{"formula": "amorphous HfO2 with 6.7 OH per nm²", "case": "reaction O-H* + SiPh(OMe)3 → O-SiPh(OMe)2* + MeOH (SiPh(OMe)3 = trimethoxy(phenyl)silane), 1.19 nm² cell", "xc": "rev-vdW-DF2//r²SCAN+rVV10", "remark": "r2SCAN+rVV10 missed its lab check on barriers; includes a surface proton's move; one patch of a glass that a learned potential made; the saddle covers only part of the step", "energy barrier with respect to the adsorbed state [eV]": 0.70}
{"formula": "SiH4 adsorbed on clean Si(100)-(2×2), primitive cell, buckled dimers", "case": "coverage 0.85 per nm², reacted: split into SiH3 (on Si) and H (on Si), 1 Si-H bond opened", "xc": "RPBE-D3//r²SCAN+rVV10", "remark": "the same calculation in r2SCAN+rVV10 missed its lab check; other products may be lower", "reactive chemisorption energy, gas-phase reference (negative = exothermic) [eV]": -1.69}
{"formula": "carbon dangling bond back-bonded to three silicon atoms near the interface of SiO2 with the (11-20) face of 4H-SiC", "case": "interface 1, 0.9 Å inside the 4H-SiC", "xc": "HSE06 hybrid DFT", "remark": "one site in one model; this method missed its lab check", "isotropic C-13 HFC of the atom with the most spin, q = 0 [MHz]": 101.0}
{"formula": "amorphous Al2O3 film on amorphous InGa3Zn2O8", "case": "mean line of the regular Ga atoms inside the amorphous InGa3Zn2O8 in a stack", "xc": "HSE06 ΔSCF", "remark": "one small model of the interface", "Ga 2p BE shift with respect to GaCl3 vapour (energy zero: a-InGa3Zn2O8 valence band maximum for the solid, vacuum level for the vapour) [eV]": -11.05}